formula	system	functional	remark	energy relative to the preferred form with site symmetry m [eV]	mean nearest-neighbor distance of Cl [Å]	shortest nearest-neighbor distance of Cl [Å]	longest nearest-neighbor distance of Cl [Å]	displacement of Cl from the lattice site [Å]
chlorine-doped anatase TiO$_2$ (I41/amd), 0.781% O-site substitution, 4.6×10²⁰ cm⁻³	periodic array of neutral dopants, at the undoped r2SCAN lattice, a competing form, site symmetry mm2	r²SCAN	not checked against measurements	0.10	2.340	2.270	2.481	0.42